Simulation summary

Sr2VN3 [C2/c]
functional: derived from HSE06, and from the study of doping limits (r2SCAN, against HSE06's band edges)
energy span from the hole-doping limit to the electron-doping limit: 2.98 eV

chalcopyrite CuGaTe2 [I-42d]
functional: derived from HSE06, and from the study of doping limits (r2SCAN, against HSE06's band edges)
energy span from the hole-doping limit to the electron-doping limit: 1.09 eV

Cu2HgGeSe2S2 [C2]
functional: derived from HSE06, and from the study of doping limits (r2SCAN, against HSE06's band edges)
energy span from the hole-doping limit to the electron-doping limit: 0.61 eV

zinc indium aluminum sulfide ZnInAlS4 [I-4]
functional: derived from HSE06, and from the study of doping limits (r2SCAN+rVV10, against HSE06's band edges)
energy span from the hole-doping limit to the electron-doping limit: 1.48 eV

stannite-type Cu2ZnSiTe4
functional: derived from HSE06, and from the study of doping limits (r2SCAN, against HSE06's band edges)
energy span from the hole-doping limit to the electron-doping limit: 0.47 eV

chalcopyrite silver gallium sulfide
functional: derived from HSE06, and from the study of doping limits (r2SCAN, against HSE06's band edges)
energy span from the hole-doping limit to the electron-doping limit: 1.78 eV

chalcopyrite BeSnP2
functional: derived from HSE06, and from the study of doping limits (r2SCAN+rVV10, against HSE06's band edges)
energy span from the hole-doping limit to the electron-doping limit: 1.72 eV

Cd4TeSe3 [Pmm2]
functional: derived from HSE06, and from the study of doping limits (r2SCAN+rVV10, against HSE06's band edges)
energy span from the hole-doping limit to the electron-doping limit: 2.21 eV

BaGe2 (barium digermanide) [Pnma]
functional: derived from HSE06, and from the study of doping limits (r2SCAN, against HSE06's band edges)
energy span from the hole-doping limit to the electron-doping limit: 1.86 eV

Zn5TeSe4 [I-4m2]
functional: derived from HSE06, and from the study of doping limits (r2SCAN, against HSE06's band edges)
energy span from the hole-doping limit to the electron-doping limit: 2.57 eV

orthorhombic Sb2Se3 [Pnma]
functional: derived from HSE06, and from the study of doping limits (r2SCAN+rVV10, against HSE06's band edges)
energy span from the hole-doping limit to the electron-doping limit: 0.98 eV

Al2CS [Pna21]
functional: derived from HSE06, and from the study of doping limits (r2SCAN, against HSE06's band edges)
energy span from the hole-doping limit to the electron-doping limit: 2.23 eV

Sr2As2S5 [Pca21]
functional: derived from HSE06, and from the study of doping limits (r2SCAN+rVV10, against HSE06's band edges)
energy span from the hole-doping limit to the electron-doping limit: 1.69 eV

CuHg2GaTe4 [I-4]
functional: derived from HSE06, and from the study of doping limits (r2SCAN, against HSE06's band edges)
energy span from the hole-doping limit to the electron-doping limit: 0.66 eV

rubidium yttrium sulfide RbYS4 [P4/nbm]
functional: derived from HSE06, and from the study of doping limits (r2SCAN+rVV10, against HSE06's band edges)
energy span from the hole-doping limit to the electron-doping limit: 2.10 eV

Na3SbTe3 [P213]
functional: derived from HSE06, and from the study of doping limits (r2SCAN+rVV10, against HSE06's band edges)
energy span from the hole-doping limit to the electron-doping limit: 1.07 eV